Calculated properties

DFT-PBEsol run on monoclinic RbK5Cl6 (C2/m), (010)-oriented surface, 13.4 Å slab finished: EA = 1.45 eV
rVV10 run on orthorhombic tin(II) sulfide (Pnma), (010)-oriented surface, 6.0 Å slab finished: EA = 4.34 eV; vs lab value: SnS (Pnma): electron affinity 3.65 eV (single crystal, 300 K, XPS and IPES)
DFT (LDA) run on dibarium stannate, (001)-oriented slab, ~13 Å thick, outermost Ba replaced by Pb finished: EA = 3.03 eV
SCAN run on rhombohedral WSSe (R3m), 2D sheet, 2-layer-thick film (remark: doubtful) finished: EA = 4.68 eV
LAK run on Bi2Cl3I3, 2D sheet (remark: doubtful) finished: EA = 3.79 eV
revPBE+D3(BJ) run on wurtzite InN (P63mc), (11-20) surface, 7.1 Å film finished: EA = 4.67 eV; vs lab value: InN (P63mc): electron affinity 5.8 eV (approximate)
HSE06@PBE run on ZrO2 (P42/nmc), (100) surface, 9.0 Å film finished: EA = 1.51 eV; vs lab value: ZrO2 (phase not stated): electron affinity 2.4 eV
DFT (LDA) run on GeSc2Se2Te2 (Imm2), (100) surface, 8.3 Å film finished: EA = 4.33 eV
DFT (LDA) run on trigonal Sn3GeS4Se4 (P3m1), 2D sheet, 1L nanosheet (remark: doubtful) finished: EA = 5.94 eV
DFT (LDA) run on Bi2SbAsS3Te3, 2D sheet (remark: doubtful) finished: EA = 5.23 eV
DFT (LDA) run on orthorhombic Ga3NAs2 (Imm2), (100)-oriented surface, 3.8 Å slab finished: EA = 3.64 eV
PBE+D3(BJ) run on cubic aluminium nitride (F-43m), (110)-oriented surface, 4.7 Å slab finished: EA = 3.60 eV; vs lab value: AlN (P63mc): electron affinity 1.9 eV